Computed values

We ran a mean-field microkinetic model on rev-vdW-DF2 (worse than guessing on published processes) on thermal ALD of Ru on Ru(101̄5) using sequential pulses of Ru(C₆H₆)(chd), O₃ and H₂ (doses: 10 Pa for 2 s then 100 Pa for 10 s then 100 Pa for 10 s, with 5 s purges, chd: 1,3-cyclohexadiene) (remark: this model missed its lab check; every site acts as a step edge in the model; the precursor already loosens a ligand as it lands; the model has no sink for the precursor's carbon, so any that stays limits growth; no sign that the precursor is stable; rests on which adsorbates are assumed to crowd each other; the precursor may go on decomposing, so the real window may end far lower; the film may be impure) and found that its maximum ALD window temperature in a 50–400 °C scan is 300 °C.
We ran a mean-field microkinetic model on optB88-vdW//rev-vdW-DF2 (worse than guessing on published processes) on RhH(CO)₄ + O₂ + CH₃OH thermal ALD of Rh on an Rh(111) substrate, reactants dosed in the order listed (doses: 10 Pa for 2 s then 100 Pa for 10 s then 100 Pa for 10 s, with 5 s purges) (remark: this model missed its lab check; the model has no sink for the precursor's carbon, so any that stays limits growth; no sign that the precursor is stable) and found that its maximum ALD window temperature in a 50–400 °C scan is 50 °C.
When the Ir(acac)3/purge/O₃/purge/H₂/purge recipe for thermal ALD of Ir on Ir(111) (doses: 10 Pa for 2 s then 100 Pa for 10 s then 100 Pa for 10 s, with 5 s purges, acac: acetylacetonate) is calculated with a mean-field microkinetic model on rev-vdW-DF2 (worse than guessing on published processes) (remark: this model missed its lab check; the model has no sink for the precursor's carbon, so any that stays limits growth; no sign that the precursor is stable; the precursor may go on decomposing, so the real window may end far lower; the film may be impure; near this end, the outcome rests on a by-product's vapour pressure, which is very unsure), the maximum ALD window temperature in a 50–400 °C scan is 350 °C.
When thermal atomic layer deposition of Mo on the (110) face of molybdenum by alternating exposures to bis(η6-toluene)molybdenum(0) and O₃ (doses: 10 Pa for 2 s then 100 Pa for 10 s, with 5 s purges) is calculated with a mean-field microkinetic model on rev-vdW-DF2 (worse than guessing on published processes) (remark: this model missed its lab check; depends on steps whose barriers are unknown; the model has no sink for the precursor's carbon, so any that stays limits growth; no sign that the precursor is stable; saturation is unsure, as dense layers rebuild the surface; rests on which adsorbates are assumed to crowd each other; the precursor may go on decomposing, so the real window may end far lower; the film may be impure), the maximum ALD window temperature in a 50–400 °C scan is 400 °C.